DFT results

HfC (I4/mmm), neutral Hf vacancy, under +1% of biaxial strain in the (001) plane, 32-atom cell, Hf-rich; PBEsol; ΔE<sub>f</sub> 9.47 eV
indium aluminum oxide InAl<sub>3</sub>O<sub>6</sub> (R3), neutral Al<sub>In</sub>, relative to the pure elements, supercell of 40 atoms; MACE-MPA-0 (machine-learned potential); ΔE<sub>f</sub> -3.42 eV
indium aluminum nitride In<sub>3</sub>AlN<sub>4</sub> (Pm), neutral Al<sub>In</sub> (site 2 of 3), relative to the pure elements, supercell of 32 atoms; SevenNet-0+D3(BJ) (machine-learned potential); ΔE<sub>f</sub> -2.97 eV
niobium carbide Nb<sub>2</sub>C (P-3m1), neutral V<sub>C</sub>, in-plane strain: -1% biaxial, plane: (0001), cell size: 27 atoms, μ_Nb at the Nb-rich limit; PET-OMat-S (machine-learned potential); ΔE<sub>f</sub> 0.88 eV
In<sub>2</sub>PAs (R3m), neutral In<sub>i</sub>, relative to the pure elements, supercell of 28 atoms; PBE+D3(BJ) (remark: doubtful: it includes the strain energy of another functional's geometry); ΔE<sub>f</sub> 2.09 eV
Al<sub>5</sub>P<sub>2</sub>As<sub>3</sub> (R3m), neutral Al<sub>P</sub> (site 2 of 2), relative to the pure elements, supercell of 70 atoms; r2SCAN (remark: doubtful: it includes the strain energy of another functional's geometry); ΔE<sub>f</sub> 4.41 eV
galena (PbS), neutral Li<sub>i</sub>, 32-atom supercell, Pb-rich conditions; PBE (remark: doubtful: it includes the strain energy of another functional's geometry); ΔE<sub>f</sub> -0.23 eV
In2GaAs3 (I-4m2), neutral Ga-on-In antisite, 30-atom cell, from the pure elements; PET-OMAD-S (machine-learned potential); ΔE<sub>f</sub> -0.20 eV
antifluorite K<sub>2</sub>Se (Fm-3m), neutral Se<sub>i</sub>, 24-atom supercell, Se-rich conditions; PET-MAD-S 1.6+D3(BJ) (machine-learned potential); ΔE<sub>f</sub> 0.39 eV
alpha-Cr, neutral H<sub>i</sub>, relative to the pure elements, supercell of 32 atoms; rev-vdW-DF2 (remark: doubtful: it includes the strain energy of another functional's geometry); ΔE<sub>f</sub> 0.72 eV
demicheleite-(Cl) (BiSCl), neutral S<sub>i</sub>, relative to the pure elements, supercell of 24 atoms; LDA (remark: doubtful: it includes the strain energy of another functional's geometry); ΔE<sub>f</sub> 1.11 eV
Nb<sub>3</sub>CN<sub>2</sub> (P-6m2), neutral V<sub>Nb</sub> (next to 3 C and 3 N), relative to the pure elements, supercell of 24 atoms; PBE (remark: doubtful: it includes the strain energy of another functional's geometry); ΔE<sub>f</sub> 3.82 eV
Ga<sub>2</sub>PSb (P-4m2), neutral V<sub>Sb</sub>, biaxially strained by +1% in the (001) plane, supercell of 32 atoms, pure-element chemical potentials; PET-OMAD-S (machine-learned potential); ΔE<sub>f</sub> 2.04 eV
InAl2P3 (P3m1), neutral P vacancy (next to 3 Al and 1 In), under -2.4% of biaxial strain in the (0001) plane ({111} on the underlying cubic axes), 24-atom cell, from the pure elements; r2SCAN+D3(BJ)-ATM; ΔE<sub>f</sub> 3.94 eV
MoNbTe4 (P-6m2), neutral Te vacancy (next to 3 Nb), 24-atom cell, from the pure elements; rev-vdW-DF2; ΔE<sub>f</sub> 2.12 eV
Si<sub>5</sub>C<sub>4</sub>Ge (Cm), neutral V<sub>C</sub> (site 3 of 4), relative to the pure elements, supercell of 30 atoms; r2SCAN (remark: doubtful: it includes the strain energy of another functional's geometry); ΔE<sub>f</sub> 2.94 eV
barium tin titanium oxide Ba<sub>2</sub>SnTiO<sub>6</sub> (Amm2), neutral V<sub>O</sub> (next to 1 Sn and 1 Ti), relative to the pure elements, supercell of 30 atoms; r2SCAN (remark: doubtful: it includes the strain energy of another functional's geometry); ΔE<sub>f</sub> 4.50 eV
Si<sub>2</sub>CGe (P3m1), neutral V<sub>C</sub>, relative to the pure elements, supercell of 36 atoms; SevenNet-0 (machine-learned potential) (remark: doubtful: it relaxed to a cell whose proportions differ from the given one's by over 8%); ΔE<sub>f</sub> -1.04 eV
B1 CsCl, neutral Cl<sub>i</sub>, 32-atom supercell, Cs-rich conditions; PET-OMat-S (machine-learned potential); ΔE<sub>f</sub> 3.90 eV
Ta<sub>2</sub>W<sub>2</sub>GeSi<sub>7</sub> (Imm2), neutral V<sub>Si</sub> (site 3 of 7), relative to the pure elements, supercell of 24 atoms; PBE; ΔE<sub>f</sub> 2.52 eV
Pt<sub>3</sub>Zn<sub>3</sub>Al<sub>2</sub> intermetallic (Pm), neutral V<sub>Pt</sub> (site 2 of 3), relative to the pure elements, supercell of 32 atoms; AM05 (remark: doubtful: it includes the strain energy of another functional's geometry); ΔE<sub>f</sub> 2.12 eV
FePdSi4 (R-3m), neutral Pd vacancy, 24-atom cell, from the pure elements; PET-OMat-S (machine-learned potential); ΔE<sub>f</sub> 2.74 eV
LaOI (P4/nmm), neutral V<sub>I</sub>, relative to the pure elements, supercell of 24 atoms; LDA; ΔE<sub>f</sub> 4.13 eV
Si<sub>2</sub>SnGeO<sub>8</sub> (Cmm2), neutral V<sub>Si</sub> (site 2 of 2), relative to the pure elements, supercell of 24 atoms; LAK (remark: doubtful: it includes the strain energy of another functional's geometry); ΔE<sub>f</sub> 14.21 eV